Simulation summary

Crystal; Symmetry; System; Theory; Distance between Ru and its nearest neighbor Zn in the +2 charge state [Å]; Distance between Ru and its nearest neighbor Zn in the +1 charge state [Å]; Distance between Ru and its nearest neighbor Zn in the 0 charge state [Å]
zinc-blende ZnSe; F-43m; interstitial Ru; DD-RSH-CAM; 2.70; 2.63; 2.56